According to BLYP, a (110)-oriented surface of tetragonal ScZrZn2 (P4/mmm) (4.6 Å thick film) has a WF of 2.71 eV.
According to rVV10, a neutral interstitial lithium atom (Li_i) in monoclinic ZrPtSe4 (C2/m) (36-atom cell, chemical potentials of the pure elements) has a defect formation enthalpy ΔHf of -1.42 eV.
At the HSE level, Se substituting for S (site 1 of 4) in Bi3InS6 (Cmc21) (1 in 24) shows a computed widest DOS gap near the Fermi level EF of 2.062 eV and a computed E_LUMO − E_HOMO of 2.062 eV.
According to HSE, the neutral nitrogen vacancy (V_N) (site 3 of 6) in trigonal Sc2GaAl3N6 (P3m1) (48-atom host supercell) has a computed widest DOS gap near the Fermi level EF of 1.434 eV and a computed E_LUMO − E_HOMO of 0.000 eV.
According to r²SCAN, a (110)-oriented surface of cubic MgAgBi (F-43m) (7.0 Å thick film) has a γ_surf of 0.57 J m⁻².
At the r²SCAN level, rhombohedral Y2GaTe (R-3m) (remark: without LO-TO splitting) shows a highest phonon wavenumber at q = 0 (without LO–TO splitting) of 196 cm^-1.
At the HISS level, tetragonal Sr4MnRe3Si4 (I-42m) (remark: not the ground state) shows a mean atomic volume of 24.4 Å^3/atom.
At the r²SCAN level, a (10-10)-oriented surface of hexagonal Cu7Zn2 (P-62m) (6.0 Å thick film) shows a WF of 4.61 eV.
At the HSE06+D3(BJ) level, germanium at the antimony position (Ge_Sb) in monoclinic CaCu2Sb2O4Se2 (C2/m) (substituted fraction x = 1/8) shows an energy of substitution of 0.38 eV.
At the r2SCAN+D3(BJ) level, a (010)-oriented surface of monoclinic YNb2O6 (C2/m) (3.8 Å thick film) shows a γ_surf of 0.98 J m⁻².
According to HSE, the (11-20) surface of Sc4RhAu2Ag (R-3m) (11.8 Å film) has a DOS within ~0.2 eV of EF of 0.590 states/eV per atom.
At the GGA-PBEsol level, F substituting for O (next to 1 Ir and 5 Li) in Li4IrO5 (I4/m) (6.67% F) (remark: doubtful: the average over energy may be far from the value at the Fermi level itself, and can even change the other way) shows a DOS within ~0.4 eV of EF of 0.480 states/eV per atom.
According to PBEsol+SOC, a (001)-oriented surface of tetragonal MgEr2 (I4/mmm) (6.6 Å thick film) has a γ_surf of 0.84 J m⁻².
According to HISS+SOC, a two-dimensional (2D) nanosheet of rhombohedral Bi2S2Te (R-3m) (2L) has a valence band maximum below the vacuum level of 6.47 eV.
According to MACE-MPA-0 (machine-learned potential), rhombohedral ZrTi6N7 (R-3m) has a bulk elastic modulus of 250 GPa.
At the GGA-PBEsol level, tetragonal Cs2GeI4 (I4/mmm) shows a mh* (harmonic average over directions) of 0.121 m₀, an arithmetic mean of the Voigt and Reuss shear moduli of 6.08 GPa, a VRH-averaged elastic modulus E of 16.02 GPa, a C11 of 36.07 GPa and a C12 of 4.74 GPa.
At the r²SCAN level, Gd substituting for Y (site 2 of 2) in cubic Y2O3 (Ia-3) (1 in 16) shows a computed widest DOS gap near the Fermi level EF of 4.511 eV and a computed E_LUMO − E_HOMO of 4.511 eV. In the lab, undoped Y2O3 (Ia-3) shows a band gap of 5.6 eV (approximate).
At the PET-OMat-S (machine-learned potential) level, a (010)-oriented surface of orthorhombic rubidium tin trichloride (Amm2) (15.2 Å thick film) (remark: doubtful: the cells may differ in a second way, such as a distortion that only some of them made, so their differences needn't come from the stated change) shows a γ_surf of 0.01 J m⁻².
According to HSE, lutetium at the indium position (Lu_In) in monoclinic indium niobate (C2/m) (substituted fraction x = 1/6) has a computed widest DOS gap near the Fermi level EF of 5.045 eV and a computed E_LUMO − E_HOMO of 5.045 eV.
At the vdW-DF2 level, gallium at the germanium position (Ga_Ge) in tetragonal CaNiGe (P4/nmm) (substituted fraction x = 1/8) shows a DOS within ~0.4 eV of EF of 0.826 states/eV per atom.
At the r²SCAN level, monoclinic BaPbIn4O8 (P2/m) shows a mean separation ⟨d⟩ between lead and its 6 closest neighbors of 2.544 angstrom and a mean separation ⟨d⟩ between barium and its 6 closest neighbors of 2.633 angstrom.
At the HSE level, a (110)-oriented surface of orthorhombic Sc5Si2Te2 (Cmce) (12.9 Å thick film) shows a DOS within ~0.2 eV of EF of 0.677 states/eV per atom.
According to GGA-PBEsol, tetragonal Sc2SnO2 (I4/mmm) has an enthalpy of formation of -2.56 eV atom⁻¹.
At the r2SCAN+rVV10+SOC level, a two-dimensional (2D) nanosheet of monoclinic HfSn3S5Se3 (Pm) (1-layer-thick film) shows a mh* (harmonic average over directions) of 0.331 m₀.